When Ru4Al7Sb (P-1) (far configuration) is calculated with CHGNet 0.3.0 (machine-learned potential) (remark: doubtful: the cells may differ in a second way, such as a distortion that only some of them made, so their differences needn't come from the stated change), the pairwise interaction energy ΔE_int (positive = repulsive) is -0.030 eV.